{"formula": "CaHfN2", "sg": "P4/nmm", "xc": "HSE06", "calculated Eg [eV]": 2.85}